Simulation summary

1. hexagonal LiRaF₃ in P6₃/mmc: HSE06 electronic permittivity 2.46, lowest optical vibration at Γ 71 cm⁻¹, highest vibration at Γ, with the longitudinal shift 576 cm⁻¹